Simulation summary

| Compound | Space group | Case | Functional | Magnetic moment [μB per atom] |
|---|---|---|---|---|
| VPd5(010) slab | Cmmm, orthorhombic | 5.7 Å film | HSE06 | 0.18 |